First-principles data

With r2SCAN meta-GGA, we obtain for the 10 O atoms (those within 4 Å of the defect) at an O vacancy (charge +2; the missing O was bonded to 1 In, 1 Ga and 1 Zn; nearest metals In at 1.9 Å, Zn at 2.0 Å, Ga at 2.5 Å, Ga at 3.1 Å and Ga at 3.3 Å) in amorphous InGaZnO4 (cooled at 270 K/ps) (remark: not checked against measurements; a learned potential made the glass; without the cell's charged background, about 0.2 eV higher per unit of positive charge) an initial-state contribution to the mean oxygen 1s binding-energy shift from the same atoms in the absence of the defect of 0.18 eV.